First-principles data

[r²SCAN molecular dynamics] (111)-oriented copper with 6.1 × 10¹⁴ oxygen atoms/cm² added to its bare surface, recoil ejection of O from the surface, outermost O atom with 3 O-Cu bonds to the surface, 4.79 eV recoil along the outward surface normal, 0.66 nm² cell, 0 K, single trajectory: magnetic moment within the O's atomic spheres (at 7.44 fs) = 0.00 μB, magnetic moment within the O's atomic spheres (at 17.3 fs) = 0.95 μB, magnetic moment within the O's atomic spheres (at 31.3 fs) = 1.25 μB, magnetic moment within the O's atomic spheres (at 49.21 fs) = 1.41 μB, magnetic moment within the O's atomic spheres (at 76.21 fs) = 1.48 μB